1. K2Na4Be2O5 (space group P4_2/mnm, No. 136), aluminum-for-beryllium substitution: r2SCAN with HSE06 band edges charge-state transition level (0/+) referenced to the VBM 3.02 eV, charge-state transition level (0/+) under the CBM 1.12 eV